Calculated properties

Crystal & Symmetry & Functional & Volume [Å³/atom] \\
\hline
V$_{8}$Ga$_{4}$B$_{3}$C & R3m & SevenNet-l3i5 (machine-learned potential) & 12.3 \\
Ti$_{6}$PtGe$_{2}$ & P$\bar{6}$2m & r²SCAN & 16.4 \\
CaZnS2 & Pmmn & WC & 19.2 \\
La$_{3}$YSc$_{4}$Pt$_{8}$ & I4/mmm & r²SCAN & 20.5 \\